Calculated properties

r2SCAN molecular dynamics run on cubic GaSb (F-43m, No. 216), Sb recoil, bonded to 4 Ga, 144-atom cell at 0 K, kicked about 3° off [111], 68° from pointing at a bonded neighbour, on a line that passes 2.3 Å from the Ga atom 4.5 Å ahead, one trajectory after a recoil of 11.9 eV finished: instantaneous KE of the primary recoil (t = 865.92 fs) = 0.01 eV